Calculated properties

| formula | space group | case | functional | remark | change in work of separation per In solute atom vs. the undoped crystal, without surface relaxation [eV] | σ_max of the rigid traction–separation curve (estimated at the r²SCAN peak position) [GPa] | peak traction change Δσ_max/σ_max,0 relative to the pure crystal (estimated at the r²SCAN peak opening) [%] |
|---|---|---|---|---|---|---|---|
| MoSi2 | I4/mmm | cleavage through a sheet of In on Si sites in the (001) plane, C11b structure, 2.44 In per nm² or 1 per 4 primitive cells of the plane, neutral cell, cut between atomic planes 1.33 Å apart, with Si outermost on both sides | PBEsol on rescaled r2SCAN geometries | not checked against measurements; may be of another magnetic state | -1.65 | 30.7 | -14.4 |
| Cu | Fm-3m | cleavage through a sheet of In on Cu sites in the (100) plane, 3.92 In per nm² or 1 per 4 primitive cells of the plane, neutral cell, cut between atomic planes 1.79 Å apart | PBEsol on rescaled r2SCAN geometries | not checked against measurements | -0.86 | 21.2 | -14.9 |